DFT results

compound & functional & remark & surface exchange barrier [eV] \\
\hline
Zr/Mo(211) (single adatom) & r²SCAN+rVV10 & this method missed its lab check on barriers; the program warned about an electronic state; the slab's magnetism may be an artefact & 1.571 \\
isolated Ru adatom on Cu(100) whose top layer contains Co at a fraction of 1/4 & GGA-PBEsol & not checked against measurements; a lower route may have been missed; the added element's arrangement is assumed & 0.597 \\
Ir/Zr(0001) (single adatom) & GGA-PBEsol & the same calculation in r2SCAN+rVV10 missed its lab check on barriers; the adatom is metastable, as it's lower once it enters or rearranges the surface; probably depends on the cell's size & 0.932 \\